Calculated properties

Q: What does r²SCAN give for an extra F atom in amorphous W2C (mean over cells, at the highest saddle of the easiest endless path) (remark: a learned potential made the glass)?
A: The minimum F–host separation is 2.05 Å and the first-shell coordination number of F is 4.7.